First-principles data

| Compound | Space group | Case | Theory | Remark | Result |
|---|---|---|---|---|---|
| Ca3MgN2Sb2Zn2 | Pm, no. 6 | - | PET-OMat-S (machine-learned potential) | - | heat of formation -0.6 eV atom⁻¹ |
| LaZrPd6 | P4/mmm | +1.5% uniaxial strain along [100] | r2SCAN-L | - | DOS near E_F (about ±0.2 eV) 0.196 states/eV per atom; E_strained − E_unstrained 1.720 meV per atom; σ_uniaxial (tensile > 0) 2.200 GPa |
| Ag3F7Hf | Cm, no. 8 | [100] axis strained by +2.4%, remaining dimensions unchanged | HSE06 | - | calculated smallest direct gap 3.556 eV |
| AuRuNiSi3 | Pm | - | PBEsol | - | DOS near E_F (about ±0.4 eV) 0.329 states/eV per atom |
| K2Li4SbAs | Pmm2 | +2.25% biaxial strain in the (001) plane, other dimensions held | PBEsol | - | median photon energy of the optical transitions 3.290 eV; E_strained − E_unstrained 3.962 meV per atom; half-trace of the in-plane stress tensor (compression negative) 1.167 GPa |
| CaCl8MgSr2 | Cmmm, no. 65 | - | r2SCAN | - | heat of formation -2.6 eV atom⁻¹ |
| Ag2Ba2Bi2S3Se3 | Pm, no. 6 | - | r2SCAN | - | cell volume per atom 28 Å³/atom |
| CaGa4La | F-43m, no. 216 | - | PBEsol+D3(BJ) | - | DOS near E_F (about ±0.2 eV) 0.564 states/eV per atom |
| AsLa2O8P | I-4, no. 82 | uniaxial strain ε = -1% along [100] | PBEsol | - | E_strained − E_unstrained 0.391 meV per atom; σ_uniaxial (tensile > 0) -0.938 GPa |
| Se5TeW3 | Cm, no. 8 | - | RPA@r2SCAN | doubtful: it includes the strain energy of another functional's geometry | heat of formation -0.5 eV atom⁻¹ |
| C6H9BrN2Se2 | C2/c, no. 15 | - | rVV10 | without LO-TO splitting | ω_max(Γ) 3045 1/cm |
| Al2OSr6 | Fm-3m, no. 225 | - | MACE-MPA-0 (machine-learned potential) | - | incompressibility 25 GPa |
| Co4Ge4TiZr3 | Pm, no. 6 | uniaxial strain ε = +0.8% along [100] | r2SCAN | - | longest Zr bond length in the first coordination shell 3.469 Å; average strain perpendicular to the loading direction -0.204 % |
| Al2AsP | P4/mmm, no. 123 | - | PET-MAD-S 1.6 (machine-learned potential) | - | heat of formation -0.3 eV atom⁻¹ |
| NbS6Sn2 | C2/m, no. 12 | - | HSE06+D3(BJ) | doubtful: it includes the strain energy of another functional's geometry | heat of formation -0.7 eV atom⁻¹ |
| Pb4Fe3O8Cl | P4/mmm | at 3 GPa | WC | - | calculated energy band gap 0.0 eV |